First-principles data

TaRu2Pt (P4/mmm), neutral antisite Ta on the Pt sublattice (TaPt), 32-site supercell by r²SCAN → density of states within about 0.4 eV of the Fermi energy 0.711 states/eV per atom
AuCrTe2(10-10) slab (R-3m), 10.3 Å thin film by r²SCAN → calculated band gap 0.0 eV